Computed values

an extra Rh atom in amorphous MgSiO3, charge +3, Fermi level at mid-gap, mean over cells' lowest sites
functional: DD-PBE0 on r²SCAN geometries
remark: not checked against measurements; a learned potential made the glass
formation energy with μ_Rh set to the energy of an isolated Rh atom: -0.66 eV

4H-carborundum (No. 186), Sc at the Si position neighboring a vacant C site, hk configuration, C(h) and Si(k) sites, total magnetic moment 1 μ_B for q = 0 and 0 μ_B for q = -1
functional: HSE06 + one-dimensional multiphonon theory
remark: the spin is unsure; other routes probably dominate; such values missed their lab check badly, and real capture can be far faster
direct MPE hole capture cross section at 300 K (initial charge -1): 1.6e-24 cm²
direct MPE hole capture cross section at 450 K (initial charge -1): 6e-24 cm²
direct multiphonon rate coefficient for hole capture at T = 300 K into the defect with initial charge q = -1: 1.4e-17 cm³/s
local Arrhenius activation energy of the cross-section for capturing a hole at charge -1, near 300 K: 0.06 eV

wurtzite gallium mononitride, Mn at the Ga position neighboring a native N interstitial, charge +1, spin 2, about Cs symmetry, nucleus: Ga with 4 N at 1.94 to 1.97 Å, 3.16 Å from the atom with the most spin, mean of 2 alike
functional: DFT-HSE06
remark: a state with opposed spins is lower; not HSE06's ground state
∫(ρ↑ − ρ↓) dV over the atom's Voronoi cell: 0.005 electrons
s-projected spin magnetization within the atom's PAW sphere: 0.003 electrons
p-projected spin magnetization within the atom's PAW sphere: 0.002 electrons

a-InGaZnO (In:Ga:Zn = 5:1:3), O atom (bonded to 3 In and 1 Ga; 3.34 Å from the defect) at an O vacancy holding one H (charge -1; as H on metal; the missing O was bonded to 2 In and 2 Zn; nearest metals In at 1.7 Å, In at 2.0 Å, Zn at 2.3 Å, Zn at 2.9 Å and Ga at 3.6 Å)
functional: HSE06 on r²SCAN geometries
remark: such values missed their lab check; a learned potential made the glass; it may ionize in a larger cell; metals trap two of the electrons, and in HSE06 such forms are almost never as stable as charge +1
C_Q(¹⁷O): -2.77 MHz

prereaction complex for the ligand exchange Sc(C2H5)Br2(g) + Zn(C2H5)2(g) → Sc(C2H5)2Br(g) + Zn(C2H5)Br(g), multiplicity = 1
functional: ωB97X-D3(BJ)
r(Sc–Br) of the scissile bond: 2.51 angstrom
Sc-Br Mayer bond order (bond broken by the reaction): 0.90
r(Zn–C) of the scissile bond: 2.27 angstrom
Zn-C Mayer bond order (bond broken by the reaction): 0.38
Sc–C distance (bond formed in the reaction): 2.20 angstrom
Mayer bond order for the scandium–carbon bond established in the course of the reaction: 0.73

a-InGaZnO (In:Ga:Zn = 3:2:1), Ga atom (bonded to 5 O; 3.76 Å from the defect) at interstitial H (charge -1; as a hydroxyl; nearest metals Zn at 2.4 Å, Zn at 2.6 Å, Ga at 2.7 Å, In at 2.7 Å and In at 3.0 Å)
functional: DFT-r2SCAN
remark: not checked against measurements; a learned potential made the glass; metals trap two of the electrons, and in HSE06 such forms are almost never as stable as charge +1; includes a lasting rearrangement of the glass; without the cell's charged background, about 0.2 eV higher per unit of positive charge; with the core hole its sign may differ
initial-state Ga 1s binding energy relative to the average for gallium in the defect-free film: 0.14 eV
ΔE_B(Ga 1s, initial state) with respect to the same site in the defect-free cell: -0.06 eV

second intermediate in the aqueous cleavage of the Si-C bond of SiF3-CH3 (a cluster model of a low-k organosilicate) by F⁻, 6 further explicit waters, etchant at 1 mol/L, associative path; at this point: adduct
functional: ωB97M-V/SMD//B3LYP-D4
Wiberg bond order between the central Si and the leaving C: 0.72
IAO atomic charge at the Si centre: 1.88 e
leaving C atom charge (IAO): -0.92 e
WBI of the newly formed Si–O bond: 0.38

CO adsorbed on Si(100)-(2×1), with one Br on each dimer atom, coverage 0.85 per nm², intact
functional: HSE06-D3//r²SCAN+rVV10
remark: not checked against measurements
E_slab+ads − E_slab − E_ads,free: -0.13 eV

In-N cleavage by HF2⁻(aq) in a model of InN in alkali (cluster: [In(OH)3-NH2]⁻), plus 3 explicit H2O, etchant conc. 1 M, route beginning with attachment of the incoming group to the metal
functional: ωB97M-V/SMD//B3LYP-D4
remark: this method missed its lab check; continuum solvation is poor at so high a charge; includes the metal's uptake of water; the metal may hold too few waters
ΔG of the first intermediate (bond unbroken, new non-aqua ligand on the metal) vs. separated reactants at 25 °C: -70.8 kJ mol⁻¹

p(2×2)-O on Ir(111) at a quarter monolayer in fcc hollows, band of the bend of CH bonded to two C and Ru (mixed with the C-C stretch of CH bonded to two C and Ru; the 2nd highest in wavenumber of 7 such; one mode per cell) at the reacting site after the step RuCp2 → C10H9Ru* + H* (RuCp2 dissociates at a C-H bond of a ring), in-plane cell area of 1.0 nm²
functional: rev-vdW-DF2
remark: not checked against measurements; the product may have lower forms
infrared intensity I_⊥ (per cell, field perpendicular to the surface plane): 0.1 km/mol

substrate-free HfO2 film 5 cation layers thick, cut parallel to the (111) plane of the cubic Fm-3m crystal, HF coverage of 1 per 44 Å² on each side
functional: PBEsol on r²SCAN+rVV10 geometries
remark: not checked against measurements; the film left that phase as it relaxed, and what it became depends on the search; the bare film was held to its symmetry
average adsorption energy E_ads per HF molecule, referenced to the clean slab (negative if favourable): -2.460 eV

Cl2/TiN(111) (Ti-terminated, clean), coverage 1.08 per nm², reacted: split into 2 × Cl (on Ti), 1 Cl-Cl bond opened
functional: rev-vdW-DF2
remark: the same calculation in r2SCAN+rVV10 missed its lab check
reactive adsorption energy from the gas (negative if exothermic): -7.84 eV

gaseous Co(tBu-dad)2, name: bis(1,4-di-tert-butyl-1,4-diazabutadiene)cobalt
functional: binary-encounter-Bethe (BEB) theory on Hartree-Fock orbitals with an ωB97M-V threshold
remark: not checked against measurements; its ionization threshold is unsure; spin-contaminated
total EI cross section (50 eV): 55.6 Å²
total EI cross section (70 eV): 59.9 Å²
total EI cross section (100 eV): 59.1 Å²
total EI cross section (200 eV): 47.9 Å²
total EI cross section (500 eV): 28.6 Å²
total EI cross section (1000 eV): 17.5 Å²

a-InGaZnO4 (cooling rate 270 K/ps), O atom (of a hydroxyl; neighbours Ga at 1.93 Å (which has 4 O), In at 2.35 Å (6 O); H at 0.975 Å; 0.97 Å from the defect) at interstitial H (charge +1; as a hydroxyl; nearest metals Ga at 2.4 Å, In at 2.6 Å, In at 2.8 Å, Zn at 2.9 Å and Ga at 3.1 Å), 1 eV broadening, energies calibrated against the measured ZnO peak
functional: LAK with a full core hole on r²SCAN geometries
remark: not checked against measurements; a learned potential made the glass
cross-section at the top of the only O K-edge NEXAFS peak: 2.10 Mb

gaseous Au(N2), name: (dinitrogen)gold
functional: G0W0@ωB97X-D3(BJ)//ωB97X-D3(BJ)
remark: not checked against measurements
binding energy of occupied level 1, counted from the highest, with levels of like energy grouped: 8.8 eV
binding energy of occupied level 2, counted from the highest, with levels of like energy grouped: 10.8 eV
binding energy of occupied level 3, counted from the highest, with levels of like energy grouped: 11.1 eV
binding energy of occupied level 4, counted from the highest, with levels of like energy grouped: 15.7 eV
binding energy of occupied level 5, counted from the highest, with levels of like energy grouped: 16.9 eV
binding energy of occupied level 6, counted from the highest, with levels of like energy grouped: 19.1 eV

the reaction SiF3* → SiF2* + F* on Rh(100)
functional: r²SCAN+rVV10//rev-vdW-DF2
remark: not checked against measurements
energy of reaction with all species adsorbed separately: 0.65 eV

O dangling bond (backed by one Si) with added CH3 near the interface of SiO2 on Si(001) (model 2), distance from interface 2 into the amorphous SiO2: 3.8 Å
functional: DFT-r2SCAN
remark: one site in one model; shallow levels aren't counted; a lower structure may be missing
equilibrium charge state for any Fermi level position in the Si gap: 0.00 e

Nb diffusion along the Σ7 (321)[-111] symmetric tilt grain boundary in bcc Mo
functional: RPBE
remark: the same calculation in r2SCAN missed its lab check
segregation energy relative to the most stable site in bulk Mo (negative = favourable): -0.24 eV

sphalerite zinc monoselenide, H interstitial neighboring a H interstitial, charge 0, D2d symmetry, local vibrational mode: the highest of 3, mainly a stretch of H-H
functional: DFT-r2SCAN
proportion of the vibrational mode's kinetic energy carried by one atom of the defect's hydrogen pair: 0.50
mode kinetic energy fraction on the second of the defect's two H atoms: 0.50
vibration angle from a ⟨100⟩ direction for the other defect H atom: 2 °

Al(CH3)2I* → Al(CH3)2* + I* on the Al-terminated D0₂₃ ZrAl3(110) surface
functional: r²SCAN+rVV10//rev-vdW-DF2
remark: the same calculation in rev-vdW-DF2 missed its lab check
energy barrier for the surface reaction from the adsorbed initial state: 0.08 eV
saddle-point energy with respect to the gaseous reactant: -1.53 eV

initially bare Al(100), then modified (added F: 25.1 per nm²), recoil ejection of F from the surface, kick along the outward normal to the F atom, which has 2 F-Al bonds to the surface and is outermost, 1.27 nm² cell at 0 K
functional: r²SCAN molecular dynamics
remark: not checked against measurements
outward kinetic energy of escaped fluorine (estimated, 10.17 eV recoil): 0.72 eV
outward kinetic energy of escaped fluorine (estimated, 11.39 eV recoil): 1.89 eV

amorphous Si4O5N2 network, reaction Si-N + HBr → Si-Br + H-N of one molecule with one Si-N bond, at one 1.75 Å bond picked for a low product, with the attacked Si bonded to 2 O and 2 N, and the leaving N to 3 Si at angles of 88° and 137° to the bond, with the molecule beside it, before it reacts
functional: r²SCAN+rVV10
remark: a learned potential made the glass
Bader charge on the attacked Si atom: 3.18 e
Bader charge of the leaving nitrogen: -2.32 e
Bader charge q of the Br from the incoming molecule: -0.23 e
Bader charge on the transferred H atom: 0.21 e

first intermediate in the aqueous cleavage of the Si-O bond of Si(CH3)(OH)2-OSi(OH)3 (a cluster model of a low-k organosilicate) by HF2⁻, 3 further explicit waters, etchant at 1 mol/L, associative path; at this point: adduct
functional: B3LYP-D4/C-PCM
Si-O bond distance (bond to the leaving group): 1.850 angstrom
∠(new ligand–central atom–leaving group): 174 °

amorphous In-Ga-Zn oxide (In:Ga:Zn = 1:4:1), In atom (with a share of the trapped electrons; neighbours O at 2.16, 2.21 and 2.30 Å; nearest metal Ga at 2.99 Å; 3.71 Å from the defect) at interstitial H (charge -1; as a hydroxyl; nearest metals Ga at 2.4 Å, Ga at 2.7 Å, In at 2.8 Å, In at 3.0 Å and Ga at 3.1 Å)
functional: HSE06 on r²SCAN geometries
remark: such values missed their lab check, which had only other elements; a learned potential made the glass; metals trap two of the electrons, and in HSE06 such forms are almost never as stable as charge +1
C_Q(¹¹⁵In): -386 MHz
electric-field-gradient (EFG) asymmetry η: 0.65